Simulation summary

Crystal & Space group & System & Theory & Remark & Result \\
\hline
(2×1) phase of Cl-covered Ge(001) & - & reaction H(g) + Cl* → HCl(g) (abstraction by a radical) at a surface Sn atom next to Ge, 2.56 nm² cell & HSE06-D3(BJ)//r²SCAN+rVV10 with a CCSD(T) cluster correction & r2SCAN+rVV10 missed its lab check on barriers & forward reaction barrier from the adsorbed state 0.15 eV; apparent activation energy (TS relative to the separated reactants) 0.13 eV; reverse activation energy from an intermediate 1.51 eV; overall reaction barrier, maximum energy rise from any state to a subsequent state, including product desorption 0.26 eV \\
hexagonal Ti₂AlN & #194 & Snᵢ defect & DFT-r2SCAN & not checked against measurements; it pushes an atom of Al off its site & heat of solution of Sn from bulk tin 2.16 eV \\
the reaction CH3OH* → CH3* + OH* on Ir(111) precovered with 1.9 hfac per nm² & - & 1.61 nm² cell, hfac: hexafluoroacetylacetonate & harmonic transition-state theory on optB88-vdW//rev-vdW-DF2 & the same calculation in rev-vdW-DF2 missed its lab check on clean surfaces' barriers & decadic logarithm of the forward rate coefficient in s⁻¹ at 200 °C -8.8; decadic logarithm of the forward rate coefficient in s⁻¹ at 300 °C -5.0; decadic logarithm of the forward rate coefficient in s⁻¹ at 400 °C -2.3; log10 of the unblocked reaction probability per gas-surface encounter at 300 °C (no blocking by the layer) -13.8 \\
bilayer of GaSe-type GaInTe2 (Te-Ga-In-Te from the bottom) sliding from AbbA BaaB to AbbA CbbC stacking & - & sites lettered from the bottom, anions in capitals & HSE06-D3(BJ) on r²SCAN+rVV10 geometries & not checked against measurements & change in the electrostatic potential rise from the vacuum below to the vacuum above -14.3 mV; switchable 2D polarization (half the absolute change in out-of-plane dipole moment per unit area) 0.063 pC/m \\
cubic Y2O3 & Ia-3 & Al on Y's site next to interstitial H, charge 0, spin 1/2, on the Y site with 6 O at a mean 2.28 Å, about C1 symmetry, nucleus: H with 1 O at 1.90 Å and 4 Y at 2.27 to 2.70 Å, part of the defect and with the most spin & DFT-HSE06 & this charge is never the stable one & A_iso(¹H) 959 MHz; electron–nuclear dipolar coupling A_dip of ¹H (A∥ = A_iso + 2A_dip) -1.99 MHz; local spin population from Voronoi analysis 0.546 electrons; integrated s spin density inside the atomic PAW sphere 0.255 electrons; integrated p spin density inside the atomic PAW sphere 0.001 electrons \\
OH adlayer on the Al-terminated Ni₂Al₃(101̄1) surface & - & 1.21 nm² cell & rev-vdW-DF2 & not checked against measurements; the surface itself rearranges & mean formation energy per adsorbate at 8.3 per nm², against H₂O(g) and H₂(g) -1.67 eV; mean formation energy per adsorbate at 12.4 per nm², against H₂O(g) and H₂(g) -1.61 eV \\
palladium at the coincidence boundary joining the (110) planes of molybdenum and body-centred cubic tantalum & - & one solute atom per 0.63 nm², matched at 9:8 surface cells, rotated by 19.5°, Ta strained by 1.1% and 1.1% & RPBE & the same calculation in r2SCAN missed its lab check; an idealized interface, with no sites tried inside the Ta; an atom of the conductor has entered the other material & Rice-Wang change in cleavage work per impurity atom (negative when embrittling), impurity left on the Ta side of the cleaved interface -1.99 eV \\
a-In-Zn-O (cation ratio In:Zn = 1:3) & - & random O atom, defect-free & LAK with a full core hole on r²SCAN geometries & such values missed their lab check; a learned potential made the glass & average O K-edge NEXAFS onset energy (22 sites each bonded to 1 In and 3 Zn, 0.25 Mb cross-section criterion, 1 eV broadening, aligned using the experimental ZnO peak) 531.85 eV; mean O K-edge absorption onset over the 9 sites bonded to 4 Zn (cross-section threshold 0.25 Mb, 1 eV broadening, calibrated to the measured ZnO peak) 532.11 eV; mean O K-edge centroid energy for 56 sites (528–548 eV window, 1 eV broadening, calibrated against the experimental ZnO peak) 538.44 eV; lowest of 56 site-resolved oxygen K-edge absorption centroids (taken from 528 to 548 eV, spectra broadened by 1 eV and calibrated to the experimental ZnO peak) 537.90 eV; O K-edge absorption centroid (528–548 eV, 1 eV broadening, calibrated to the measured ZnO peak, maximum over 56 sites) 539.04 eV; 1σ of the O K-edge XANES centroid (N = 56 sites) 0.23 eV \\
reaction W((CH3)3CN)2(N(CH3)2)2(g) + 3 H2(g) → W(s) + 4 HCN(g) + 8 CH4(g) & - & - & rev-vdW-DF2 & this method missed its lab check, putting depositions too far uphill & E_elec(products) − E_elec(reactants) 2.74 eV; reaction Gibbs energy at 200 °C with all gaseous species at partial pressures of 1 bar -3.50 eV; reaction Gibbs energy at 300 °C with all gaseous species at partial pressures of 1 bar -4.72 eV; reaction Gibbs energy at 400 °C with all gaseous species at partial pressures of 1 bar -5.92 eV \\
cubic BN & #216 & Co_B defect, charge -1, spin 3/2, about Td symmetry, nucleus: N with 3 B at 1.50 Å and 1 Co at 1.82 Å, 1.82 Å from the atom with the most spin, mean of 4 alike & r²SCAN on HSE06 geometries & in a test radical the isotropic part was over 25% off the all-electron value & isotropic part of the nitrogen-14 hyperfine tensor 2.58 MHz; nitrogen-14 anisotropic hyperfine parameter (A∥ − a)/2 1.95 MHz \\
F-terminated m-HfO₂(1̄11) (18.3 F nm⁻²) & - & ligand transfer F* + SiFCl3 → Cl* + SiF2Cl2, which hands Cl to a top Hf atom (originally bonded to 5 F and 3 O), 1.31 nm² cell & HSE06-D3(BJ)//r²SCAN+rVV10 & not checked against measurements; other bonds change too; the product has a lower form; the starting site has a lower form; the surface is metastable, as it has a lower form & energy change of reaction, separated reactants to products after desorption 0.64 eV; E_des(product) 0.85 eV \\
α-cristobalite SiO₂(101) surface with 4.9 single silanol groups per nm² & - & band of the torsion of CH3 bonded to C (mixed with the skeletal bend at N bonded to two C and Si; rock of CH3 bonded to C; one mode per cell) at the reacting site after the step O-SiMe3* + SiH2(NEt2)2 → O-SiH2(NEt2)* + SiMe3(NEt2) (earlier: SiMe3(NMe2) binds at O-H and loses NMe2 as HNMe2), 1.6 nm² cell & DFT-PBEsol & not checked against measurements; the product may have lower forms; less sure, as it couples to atoms that were held; rough, from few k-points & in-plane IR intensity per cell (x + y) 1.1 km/mol \\